Computed values

crystal & space group & system & functional & remark & extrinsic diffusion activation energy (fixed vacancy concentration) [eV] \\
\hline
NiAl & Pm-3m & Au migration by the vacancy mechanism, on Ni's site, paired with a vacancy of Ni & optB86b-vdW on r2SCAN geometries & the same calculation in r2SCAN missed its lab check; an upper bound & 2.39 \\
RuAl (ruthenium aluminide) & Pm-3m, cubic & Ni diffusing by the vacancy mechanism, on the Al sublattice, in a pair with one Al vacancy & PBEsol on r2SCAN geometries & the same calculation in r2SCAN missed its lab check; a lower, disordered structure isn't counted; an upper bound; the vacancy wasn't relaxed in its final electronic state & 3.17 \\
WSi2 (tungsten disilicide) & I4/mmm, tetragonal & Na diffusing by the vacancy mechanism, on the Si sublattice, in a pair with one Si vacancy & RPBE on r2SCAN geometries & the same calculation in r2SCAN missed its lab check; may not be converged with the cell's size & 0.92 \\
NiSi & Pnma & Ru migration by the vacancy mechanism, on Ni's site, paired with a vacancy of Ni, axes b < a < c & DFT-r2SCAN & this method missed its lab check & 2.87 \\
TaN (tantalum nitride) & P-6m2, hexagonal & Cu diffusing by the vacancy mechanism, on the N sublattice, in a pair with one N vacancy & RPBE on r2SCAN geometries & the same calculation in r2SCAN missed its lab check; may not be converged with the cell's size & 2.12 \\
TiN & Fm-3m & Co migration by the vacancy mechanism, on Ti's site, paired with a vacancy of Ti & optB86b-vdW on r2SCAN geometries & the same calculation in r2SCAN missed its lab check & 3.01 \\
HfN & Fm-3m & Si migration by the vacancy mechanism, on Hf's site, paired with a vacancy of Hf & DFT-r2SCAN & this method missed its lab check & 3.59 \\
Ti2N (dititanium nitride) & P4_2/mnm, tetragonal & W diffusing by the vacancy mechanism, on the Ti sublattice, in a pair with one Ti vacancy & DFT-r2SCAN & this method missed its lab check & 3.38 \\